Calculations on Br⁻ production by DEA to gas-phase GeCl₃Br with GeCl₃ as the neutral fragment with r2SCAN-D4//ωB97X-D3(BJ) (remark: not checked against measurements) yield a thermochemical threshold at 0 K of -0.20 eV.

Calculations on the gas-phase DEA reaction GeH₂F + e⁻ → GeH₂⁻ + F with r2SCAN-D4//ωB97X-D3(BJ) (remark: not checked against measurements) yield a thermochemical threshold at 0 K of 3.12 eV.

With B2GP-PLYP-D3(BJ)//ωB97X-D3(BJ), we obtain for the gas-phase ion-pair formation e⁻ + BMe2Br → BMeBr⁺ + CH3⁻ + e⁻ (remark: not checked against measurements) a thermochemical threshold at 0 K of 11.01 eV.

Calculations on the gas-phase dissociative electron attachment e⁻ + OsO2Cl → OsOCl + O⁻ with ωB97M-V//ωB97X-D3(BJ) (remark: not checked against measurements; includes a large, rough spin-orbit shift) yield a thermochemical threshold at 0 K of 4.27 eV.

Calculations on the gas-phase dissociative electron attachment e⁻ + InMe2(SiCl3) → InMe2 + SiCl3⁻ with r2SCAN-D4//ωB97X-D3(BJ) (remark: not checked against measurements) yield a thermochemical threshold at 0 K of -0.13 eV.

With CCSD(T)//ωB97X-D3(BJ), we obtain for the gas-phase dissociative ionization e⁻ + RuMeCl → RuCl + CH3⁺ + 2 e⁻ (remark: not checked against measurements; a ground state's spin is unsure) a thermochemical threshold at 0 K of 12.15 eV.

Calculations on the gas-phase electron-impact dissociative ionization W(CO)₅(PH₃) + e⁻ → CO⁺ + W(CO)₄(PH₃) + 2e⁻ with r2SCAN-D4//ωB97X-D3(BJ) (remark: not checked against measurements) yield a thermochemical threshold at 0 K of 15.94 eV.

Calculations on e + Sn(OAc)₂ → OAc + Sn(OAc)+ + 2e (dissociative ionization, gas phase) with B2GP-PLYP-D3(BJ)//ωB97X-D3(BJ) (remark: not checked against measurements) yield a thermochemical threshold at 0 K of 10.73 eV.

With PBE0-D3(BJ)//ωB97X-D3(BJ), we obtain for the gas-phase dissociative ionization e⁻ + InBr3(py) → InBr2(py) + Br⁺ + 2 e⁻ (py: pyridine) (remark: not checked against measurements) a thermochemical threshold at 0 K of 15.19 eV.

Calculations on the gas-phase dissociative electron attachment e⁻ + ZrOF → ZrF⁻ + O with ωB97M-V//ωB97X-D3(BJ) (remark: not checked against measurements) yield a thermochemical threshold at 0 K of 6.74 eV.

With PBE0-D3(BJ)//ωB97X-D3(BJ), we obtain for the reaction ClOF(g) + e⁻ → ClO⁺(g) + F⁻(g) + e⁻ (remark: not checked against measurements) a thermochemical threshold at 0 K of 9.08 eV.

With PBE0-D3(BJ)//ωB97X-D3(BJ), we obtain for the gas-phase dissociative ionization e⁻ + TeCl4 → TeCl3 + Cl⁺ + 2 e⁻ (remark: not checked against measurements) a thermochemical threshold at 0 K of 15.45 eV.

With CCSD(T)//ωB97X-D3(BJ), we obtain for I⁻ production by DEA to gas-phase HfI₂ with HfI as the neutral fragment (remark: not checked against measurements) a thermochemical threshold at 0 K of 0.75 eV.

Calculations on the gas-phase dissociative electron attachment e⁻ + HfCl3(Me-amd) → HfCl2(Me-amd)⁻ + Cl (Me-amd: N,N'-dimethylacetamidinato) with r2SCAN-D4//ωB97X-D3(BJ) (remark: not checked against measurements) yield a thermochemical threshold at 0 K of 4.78 eV.

Calculations on electron-induced heterolytic cleavage of gas-phase Sc(NH₂) into the Sc cation and the NH₂ anion with CCSD(T)//ωB97X-D3(BJ) (remark: not checked against measurements; spin-contaminated) yield a thermochemical threshold at 0 K of 9.63 eV.

With r2SCAN-D4//ωB97X-D3(BJ), we obtain for the gas-phase dissociative ionization e⁻ + MoO2(OMe)2 → MoO2(OMe)⁺ + OCH3 + 2 e⁻ (remark: not checked against measurements) a thermochemical threshold at 0 K of 12.59 eV.

Calculations on the gas-phase dissociative electron attachment e⁻ + Me2SO2 → CH3SO2⁻ + CH3 (parent molecule: dimethyl sulfone) with r2SCAN-D4//ωB97X-D3(BJ) (remark: not checked against measurements) yield a thermochemical threshold at 0 K of 0.49 eV.

With ωB97M-V//ωB97X-D3(BJ), we obtain for the gas-phase dissociative ionization e⁻ + TeH(OEt) → Te(OEt) + H⁺ + 2 e⁻ (remark: not checked against measurements) a thermochemical threshold at 0 K of 16.05 eV.

Calculations on the gas-phase electron-impact dissociative ionization CdS + e⁻ → S⁺ + Cd + 2e⁻ with ωB97M-V//ωB97X-D3(BJ) (remark: not checked against measurements) yield a thermochemical threshold at 0 K of 11.44 eV.

With PBE0-D3(BJ)//ωB97X-D3(BJ), we obtain for the gas-phase dissociative electron attachment e⁻ + SMe → CH3⁻ + S (parent molecule: methanethiyl radical) (remark: not checked against measurements) a thermochemical threshold at 0 K of 3.24 eV.

Calculations on the gas-phase dissociative ionization e⁻ + GeCl3(OMe) → GeCl2(OMe) + Cl⁺ + 2 e⁻ with r2SCAN-D4//ωB97X-D3(BJ) (remark: not checked against measurements) yield a thermochemical threshold at 0 K of 16.80 eV.

With PBE0-D3(BJ)//ωB97X-D3(BJ), we obtain for the reaction BClBr(g) + e⁻ → BBr⁺(g) + Cl⁻(g) + e⁻ (remark: not checked against measurements) a thermochemical threshold at 0 K of 9.79 eV.

Calculations on the gas-phase dissociative ionization e⁻ + SnMe3(SiMe3) → SnMe2(SiMe3) + CH3⁺ + 2 e⁻ with B2GP-PLYP-D3(BJ)//ωB97X-D3(BJ) (remark: not checked against measurements) yield a thermochemical threshold at 0 K of 12.59 eV.

Calculations on the gas-phase dissociative electron attachment e⁻ + Sr(allyl)2 → Sr(allyl)⁻ + allyl with ωB97M-V//ωB97X-D3(BJ) (remark: not checked against measurements) yield a thermochemical threshold at 0 K of 1.65 eV.

With r2SCAN-D4//ωB97X-D3(BJ), we obtain for the dissociative (e,2e) reaction of gas-phase RuClBr leading to neutral RuBr and the Cl⁺ ion (remark: not checked against measurements) a thermochemical threshold at 0 K of 17.17 eV.

With ωB97M-V//ωB97X-D3(BJ), we obtain for the dissociative (e,2e) reaction of gas-phase BrNO leading to neutral NBr and the O⁺ ion (remark: not checked against measurements) a thermochemical threshold at 0 K of 19.22 eV.

Calculations on the gas-phase dissociative ionization e⁻ + FeO(OH) → FeO + OH⁺ + 2 e⁻ with CCSD(T)//ωB97X-D3(BJ) (remark: not checked against measurements; some of this molecule's thresholds have a large triples correction; a ground state's spin is unsure) yield a thermochemical threshold at 0 K of 17.04 eV.

Calculations on the dissociative (e,2e) reaction of gas-phase MgBr(OH) leading to neutral Mg(OH) and the Br⁺ ion with r2SCAN-D4//ωB97X-D3(BJ) (remark: not checked against measurements) yield a thermochemical threshold at 0 K of 15.96 eV.

With ωB97M-V//ωB97X-D3(BJ), we obtain for the gas-phase dissociative electron attachment e⁻ + TeHEt → TeEt + H⁻ (remark: not checked against measurements) a thermochemical threshold at 0 K of 1.92 eV.

Calculations on the gas-phase dissociative ionization e⁻ + nHexNH2 → NH2CH2CH2CH2CH2 + C2H5⁺ + 2 e⁻ (parent molecule: hexylamine) with ωB97M-V//ωB97X-D3(BJ) yield a thermochemical threshold at 0 K of 11.72 eV.

Calculations on the electron-induced dipolar dissociation of gaseous AsCl₂(NCO) into AsCl₂⁺ and NCO⁻ with B2GP-PLYP-D3(BJ)//ωB97X-D3(BJ) (remark: not checked against measurements) yield a thermochemical threshold at 0 K of 8.36 eV.

With ωB97M-V//ωB97X-D3(BJ), we obtain for dissociative electron ionisation of an isolated TaF₅(CO) molecule into TaF₄(CO)⁺, atomic fluorine and 2 outgoing electrons (remark: not checked against measurements) a thermochemical threshold at 0 K of 13.24 eV.